DFT results

We ran RPBE//rev-vdW-DF2 on the reaction Cu(P(CH3)3)(acac)* + O* → Cu(CH3C(O)CHC(CH2)O)(P(CH3)3)* + OH* on Cu(111) (acac: acetylacetonate) and found that its Ea relative to separately adsorbed reactants is 0.65 eV.
When 2H-MoS2 (P63/mmc) with a substitutional As_S density of 7.7×10²⁰ cm⁻³ (2.08% of the S sublattice) (neutral impurities arranged periodically in the bulk layered host, at the pure host's r2SCAN+rVV10 lattice constants) is calculated with r2SCAN+rVV10 (remark: not checked against measurements), the average relative lattice constant change expected on relaxing the supercell is -0.093 %, the relative change in lattice parameter c on relaxing the cell is -0.757 %, the strain ⊥ c expected on cell optimisation is 0.239 %, the dopant lattice expansion coefficient β = (Δa/a)/N is -1.21 Å³ and the computed change in Eg due only to the lattice strain from the dopants is -0.045 eV.
When an inhibitor layer of butyltrihydroxysilane (bound by Si(nBu)(OH)3 + NH2* → SiC4H11O3* + NH3) on amorphous Si3N4 with 4.3 NH2 and 4.3 NH per 100 Å² of surface (supercell area 1.16 nm², surface density 0.9 molecules per nm²) is calculated with r2SCAN+rVV10 (remark: one patch of a glass that a learned potential made; the slab has a lower form), the fractional surface coverage by the molecules' van der Waals spheres is 0.34, the largest pinhole diameter is 6.2 angstrom and the mean molecular height above the surface, measured to the topmost atom is 3.9 angstrom.
We ran ωB97M-V//ωB97X-D3(BJ) on the gas-phase dissociation ZrF4(PMe3)⁺ → ZrF3(PMe3) + F⁺ (remark: not checked against measurements) and found that its dissociation energy (T = 0 K) is 15.67 eV.
When the reaction SiH2* → Si* + H2(g) (elimination from an adsorbed fragment; the group's H leaves with one of its own H atoms) bridging neighbouring atoms of two dimers in one row (Ge and Ge) on otherwise H-covered Ge/Si(001)-(2×1) with 1 ML Ge (periodic surface cell, 2.36 nm²) is calculated with transition-state theory on ωB97M-V//r2SCAN+rVV10 with a CCSD(T) cluster correction (remark: not checked against measurements), the base-10 logarithm of the barrier-crossing rate constant in s⁻¹ at 400 °C is -2.1, the base-10 logarithm of the barrier-crossing rate constant in s⁻¹ at 600 °C is 1.5, the base-10 logarithm of the barrier-crossing rate constant in s⁻¹ at 800 °C is 3.8 and the base-10 logarithm of the barrier-crossing rate constant in s⁻¹ at 1000 °C is 5.4.
When gaseous SiHBr2 (name: dibromosilyl radical) is calculated with r2SCAN-D4//ωB97X-D3(BJ) (remark: not checked against measurements), the vertical IE is 8.69 eV, the vertical electron affinity EA_v is 1.47 eV, the electron affinity (adiabatic) is 2.35 eV and the E(neutral) − E(anion) at the anion's equilibrium geometry is 2.99 eV.
We ran DD-PBE0 on interstitial O in amorphous InGaZnO4 (cooled at 270 K/ps) (at a site where it rests at charge 0 as a peroxide ion, with O bonded to Ga at 1.84 Å, Zn at 2.01 Å, and O bonded to In at 2.13 Å) (remark: a learned potential made the glass; not checked against measurements, and a related check on crystals missed; a single hole may be bound too weakly; one site in one model; a lower form of another sort isn't counted) and found that its U_eff is -0.53 eV.
When MgO (space group Fm-3m) (in shear on (111) along [-1-12], other stresses relaxed) is calculated with r²SCAN, the τ_true at shear strain γ = 1.4% is 1.71 GPa, the τ_true at shear strain γ = 3.5% is 4.17 GPa, the τ_true at shear strain γ = 7% is 7.89 GPa, the τ_true at shear strain γ = 10.5% is 11.1 GPa and the τ_true at shear strain γ = 14% is 13.5 GPa.